crystal; space group; functional; result
ZrIr2Pd; P4/mmm; PET-OMat-S (machine-learned potential); "C44 157.7 GPa; polycrystalline Poisson's ratio ν (Hill average) 0.260; polycrystalline longitudinal sound velocity 5.069 km/s; shear sound speed (polycrystalline) 2.888 km/s; Debye temperature ΘD from the average sound velocity 380.1 K"
trigonal Al₆NP₂As₃; P3m1; PET-OMat-S (machine-learned potential); "C44 32.88 GPa; polycrystalline Poisson's ratio ν (Hill average) 0.378; Vickers hardness (empirical model) 3.152 GPa; polycrystalline longitudinal sound velocity 5.819 km/s; shear sound speed (polycrystalline) 2.575 km/s; Debye temperature ΘD from the average sound velocity 317.0 K"
ZnAlSbS; R3m; DFT-PBEsol; "C44 25.98 GPa; polycrystalline Poisson's ratio ν (Hill average) 0.290; polycrystalline longitudinal sound velocity 4.721 km/s; shear sound speed (polycrystalline) 2.569 km/s; Debye temperature ΘD from the average sound velocity 294.3 K"
tetragonal strontium yttrium silicide (SrYSi); I4/mmm; PET-OMAD-S (machine-learned potential); "C44 24.30 GPa; polycrystalline Poisson's ratio ν (Hill average) 0.224; polycrystalline longitudinal sound velocity 4.463 km/s; shear sound speed (polycrystalline) 2.662 km/s; Debye temperature ΘD from the average sound velocity 285.7 K"